According to DFT (r2SCAN), In2Ga4AsP5 (space group Cm) has a calculated bandgap energy of 1.29 eV. At the hybrid DFT (HSE06) level, Si<sub>3</sub>Ge<sub>5</sub> (space group P-43m) shows a calculated bandgap energy of 1.00 eV. At the r²SCAN+D3(BJ) level, the (0001) β-silicon nitride surface (space group P6<sub>3</sub>/m) (slab thickness = 4.4 Å) shows a calculated bandgap energy of 1.69 eV. Experimentally, bulk Si3N4 (amorphous) has a band gap of 5.0 eV (stoichiometric). At the DFT (r2SCAN) level, MoW<sub>2</sub>Al (space group Imm2) shows a calculated bandgap energy of 0.00 eV. According to HSE06@PBE, the (100) surface of CsRbO2 (space group Imm2) (4.2 Å film) has a calculated bandgap energy of 2.37 eV. At the hybrid DFT (HSE06) level, antiperovskite Co<sub>3</sub>InN shows a calculated bandgap energy of 0.00 eV. According to BLYP, the (010) surface of PdNiGe2 (space group Pmc21) (12.0 Å film) has a calculated bandgap energy of 0.00 eV. At the hybrid DFT (HSE06) level, MgZnSiO<sub>4</sub> (space group Imma) shows a calculated bandgap energy of 5.12 eV.